crystal & symmetry & case & theory & surface energy [J/m2] \\
\hline
matlockite-type BaFCl(100) & P4/nmm & 6.6 Å thick film & PET-MAD-S 1.6 (machine-learned potential) & 0.55 \\